compound & symmetry & case & theory & calculated energy gap [eV] \\
\hline
Sc4FeGa & - & (010) film, about 12 Å thick (on the ordered crystal's own axes) & DFT-PBEsol & 0.0 \\
Sc4FeCo3 & Fmmm & - & DFT (r2SCAN) & 0.0 \\